polar orthorhombic hafnium dioxide [Pca2_1, No. 29], Ti–Zr defect pair (Ti(Hf)–Zr(Hf)), charge +1, spin 1/2, about C1 symmetry, nucleus: O with 3 Hf at 2.05 to 2.15 Å, 2.71 Å from the atom with the most spin / r2SCAN on HSE06 geometries (remark: a lower, rearranged state exists; the electron may be partly the host's own; in a test radical the isotropic part was over 25% off the all-electron value) / isotropic ¹⁷O hyperfine constant A_iso -8.49 MHz / ¹⁷O dipolar hyperfine coupling T (A∥ = a_iso + 2T) -8.67 MHz
corundum (aluminium oxide), Pd substituting for Al (Pd(Al)), charge 0, spin 1/2, about C1 symmetry, nucleus: O with 4 Al at 1.83 to 2.01 Å, 4.24 Å from the atom with the most spin / DD-PBE0 on HSE06 geometries / isotropic ¹⁷O hyperfine constant A_iso -4.33 MHz / ¹⁷O dipolar hyperfine coupling T (A∥ = a_iso + 2T) -1.13 MHz / nuclear quadrupole coupling constant of ¹⁷O 2.19 MHz / spin density integrated over the atom's Voronoi cell 0.006 electrons
monoclinic zirconium oxide [P2_1/c, No. 14], Mg–Nb defect pair (Mg(Zr)–Nb(Zr)), charge -2, spin 1/2, about C1 symmetry, nucleus: O with 1 Nb at 2.00 Å, 1 Zr at 2.00 Å and 1 Mg at 2.04 Å, 2.0 Å from the atom with the most spin / HSE / isotropic ¹⁷O hyperfine constant A_iso 3.02 MHz / ¹⁷O dipolar hyperfine coupling T (A∥ = a_iso + 2T) -2.39 MHz / nuclear quadrupole coupling constant of ¹⁷O 1.39 MHz / η_EFG 0.81 / spin density integrated over the atom's Voronoi cell 0.012 electrons / N_p↑ − N_p↓ in the atom's PAW sphere -0.005 electrons